Computed values

Calculations on the (1 1 0) surface of tetragonal ZnBr2 (I-42d, tetragonal) (slab thickness = 8.2 Å) with GGA-PBEsol yield a specific surface energy of 0.23 J m-2.

With SevenNet-0 (machine-learned potential), we obtain for the (100) surface of Ni5Ga2Sb (I4/mmm) (9.3 Å film) a specific surface energy of 1.16 J m-2.

Calculations on the (0 1 0) surface of monoclinic LuYO4 (Cm, monoclinic) (slab thickness = 7.3 Å) with r²SCAN yield a specific surface energy of 1.52 J m-2.

Calculations on the (1 0 0) surface of tetragonal MnAg3Se4 (I-42m, tetragonal) (slab thickness = 5.8 Å) with r²SCAN yield a specific surface energy of 0.37 J m-2.

With GGA-PBEsol, we obtain for the (11-20) surface of hexagonal Pt2SnBi (P-6m2, hexagonal) (slab thickness = 10.6 Å) a specific surface energy of 0.92 J m-2.

With r²SCAN+SOC, we obtain for the (0 0 1) surface of tetragonal Ag4TeO5 (I4/m, tetragonal) (slab thickness = 3.9 Å) (remark: doubtful: it includes the strain energy of another functional's geometry) a specific surface energy of 0.65 J m-2.

Calculations on the (0 1 0) surface of monoclinic RbAgHgSe2 (C2/m, monoclinic) (slab thickness = 6.6 Å) with LDA (remark: doubtful: it includes the strain energy of another functional's geometry) yield a specific surface energy of 0.41 J m-2.

With SevenNet-0 (machine-learned potential), we obtain for the (1 0 0) surface of D022 NbAl3 (slab thickness = 3.8 Å) a specific surface energy of 1.77 J m-2.

With GGA-PBEsol, we obtain for the (1 1 0) surface of tetragonal Sc2Au3Ag (P4mm, tetragonal) (slab thickness = 9.9 Å) a specific surface energy of 1.26 J m-2.

Calculations on the (0 0 1) surface of orthorhombic MnRhP (Pnma, orthorhombic) (slab thickness = 10.5 Å) with PET-OMat-S (machine-learned potential) yield a specific surface energy of 1.47 J m-2.

Calculations on the (1 0 1) surface of tetragonal Co5Si (P4/mmm, tetragonal) (slab thickness = 5.0 Å) with GGA-PBEsol yield a specific surface energy of 2.67 J m-2.

With GGA-PBEsol, we obtain for the (11-20) surface of hexagonal Ni6In2SnSb (P-6m2, hexagonal) (slab thickness = 8.3 Å) a specific surface energy of 1.29 J m-2.